When gaseous ZnH(CF3) (name: hydrido(trifluoromethyl)zinc) is calculated with binary-encounter-Bethe (BEB) theory on Hartree-Fock orbitals with an ωB97M-V threshold (remark: not checked against measurements), the total electron-impact ionization cross section at 100 eV is 7.24 Å², the total electron-impact ionization cross section at 200 eV is 6.77 Å², the total electron-impact ionization cross section at 500 eV is 4.66 Å² and the total electron-impact ionization cross section at 1000 eV is 3.05 Å².
When gaseous V(O)H3 (name: trihydridooxovanadium) is calculated with binary-encounter-Bethe (BEB) theory on Hartree-Fock orbitals with an ωB97M-V threshold (remark: not checked against measurements; Hartree-Fock's electronic state may differ from DFT's), the total electron-impact ionization cross section at 100 eV is 5.91 Å², the total electron-impact ionization cross section at 200 eV is 4.93 Å², the total electron-impact ionization cross section at 500 eV is 3.04 Å² and the total electron-impact ionization cross section at 1000 eV is 1.88 Å².
When gaseous HfCl3I (name: trichloroiodohafnium) is calculated with binary-encounter-Bethe (BEB) theory on Hartree-Fock orbitals with an ωB97M-V threshold (remark: not checked against measurements; Hartree-Fock's electronic state may differ from DFT's), the total electron-impact ionization cross section at 100 eV is 16.4 Å², the total electron-impact ionization cross section at 200 eV is 12.5 Å², the total electron-impact ionization cross section at 500 eV is 7.15 Å² and the total electron-impact ionization cross section at 1000 eV is 4.28 Å².
When gaseous SnH2(OH)2 (name: dihydridodihydroxotin) is calculated with binary-encounter-Bethe (BEB) theory on Hartree-Fock orbitals with an ωB97M-V threshold (remark: not checked against measurements), the total electron-impact ionization cross section at 100 eV is 7.54 Å², the total electron-impact ionization cross section at 200 eV is 6.16 Å², the total electron-impact ionization cross section at 500 eV is 3.70 Å² and the total electron-impact ionization cross section at 1000 eV is 2.26 Å².